Computed values

| Crystal | Symmetry | Case | Theory | Result | measured |
|---|---|---|---|---|---|
| Na₂PdAuPb₂ | F222 | - | DFT (PBE) | average DOS within approximately ±0.4 eV of the Fermi level 0.334 states/eV per atom | - |
| (101̄0) Hf₂ZrCN₂ surface | P3̄m1 | 11.2-Å-thick slab | DFT (PBE) | average DOS within approximately ±0.2 eV of the Fermi level 0.275 states/eV per atom | - |
| 3R-Nb₂CS₂ | - | Cl-on-S substitution, site fraction 1/14 | rev-vdW-DF2 | ΔE_sub -0.5 eV | - |
| (001) rutile HfO₂ surface | - | 4.8-Å-thick slab | r2SCAN meta-GGA | ionisation energy 4.9 eV | - |
| cubic diamond (C) | - | (110) surface, H-capped slab of thickness 6.3 Å | HSE06 hybrid DFT | calculated direct band gap 3.007 eV | bulk C (diamond, Fd-3m): smallest direct gap 7.3 eV (Γ25'v to Γ15c) |
| GaAl₃N₃P | P3m1 | Zn-on-Al substitution (site 3 of 3), 16.7% Zn-doped | DFT (PBE) | lattice parameter a 3.274 Å; c lattice constant 11.17 Å; ⟨d_NN⟩ (dopant site, 3-fold coordination) 1.968 Å; ΔV_atom/V_atom 1.046 % | - |
| W₂MoS₃Se₃ | Cm | - | DFT-LDA | hole effective mass m_h* harmonically averaged over directions 0.735 mₑ | - |
| TiSn₂S₃Se₃ | P3m1 | - | DFT-LDA | C33 35.92 GPa; C44 13.41 GPa; VRH Poisson's ratio 0.244 | - |